Computed values

- Sc3LaB4O12 (R32, rhombohedral), on the lattice of LaFe3B4O12: HSEsol computed Eg (direct) 6.804 eV
- InAl5PAs5 (Cm): MACE-MPA-0 (machine-learned potential) cell volume per atom 23.7 Å3/atom
- TiNbCSi (R3m): PET-OMAD-S (machine-learned potential) incompressibility 172 GPa
- GaInAsSb (Pmm2, orthorhombic), -0.75% biaxial strain in the (010) plane: r2SCAN meta-GGA lattice parameter a 4.268 angstrom, lattice constant b 4.359 angstrom, unit-cell edge length c 6.107 angstrom, theoretical density 5.572 g/cm^3, average nearest-neighbor distance 2.581 angstrom, smallest first-neighbour distance of indium 2.650 angstrom
- MoWS2Se2 (P3m1, trigonal): PBE+D3(BJ) lattice parameter a 3.214 angstrom, unit-cell edge length c 12.45 angstrom, theoretical density 7.485 g/cm^3, average nearest-neighbor distance 2.448 angstrom
- Zn5S3Se2 (R3m, rhombohedral): PET-MAD-S 1.6 (machine-learned potential) cell volume per atom 20.8 Å3/atom
- LiHF2 (R-3m): GGA-PBE theoretical density 2.147 g/cm^3, average nearest-neighbor distance 1.373 angstrom, lattice parameter a 3.049 angstrom, unit-cell edge length c 13.24 angstrom, average of the 6 shortest interatomic distances from the Li site 2.055 angstrom; vs measured: density 2.22 g/cm³, a = 3.003, c = 13.186 Å (CsCl2I type)
- Ni2CoFe3 (C2/m, monoclinic): GGA-PBE DOS near EF (about ±0.4 eV) 0.947 states/eV per atom, spin polarization near the Fermi level -42.94 %, maximum atom-resolved spin moment 2.650 Bohr magnetons
- AlGa5N6 (P3m1, trigonal), +2.4% biaxial strain in the (0001) plane: PET-OMAD-S (machine-learned potential) total energy per atom referenced to zero strain 16.22 meV/atom, average in-plane stress (tensile positive) 9.155 GPa
- 2H-silicon carbide, +0.75% biaxial strain in the (0001) plane: PET-OMat-S (machine-learned potential) total energy per atom referenced to zero strain 2.111 meV/atom, average in-plane stress (tensile positive) 4.231 GPa
- BiGaInAg9 (P3m1, trigonal): PET-OMAD-S (machine-learned potential) formation energy 0.01 eV atom⁻¹
- AlTlPAs (Pmn21, orthorhombic): PET-OMat-S (machine-learned potential) lowest Γ-point phonon frequency excluding acoustic modes (imaginary reported as negative) 16.64 1/cm
- Ag3In3N2Bi2 (P4mm, tetragonal): PET-OMat-S (machine-learned potential) second-order elastic constant C11 21.77 GPa, second-order elastic constant C12 94.90 GPa, second-order elastic constant C13 41.39 GPa, second-order elastic constant C33 47.49 GPa, second-order elastic constant C44 9.94 GPa
- MoAlN2 (P3m1): GGA-PBEsol computed Eg 0.00 eV
- Fe4Mn (I4/mmm, tetragonal): GGA-PBE (remark: doubtful) theoretical density 8.162 g/cm^3, average nearest-neighbor distance 2.446 angstrom, lattice parameter a 2.446 angstrom, unit-cell edge length c 18.93 angstrom, average of the 12 shortest interatomic distances from the Fe site 2.538 angstrom
- lanthanum diantimonide (Cmce, orthorhombic), on the lattice of LaBi2: PBE+D3(BJ) (remark: doubtful) DOS near EF (about ±0.4 eV) 0.451 states/eV per atom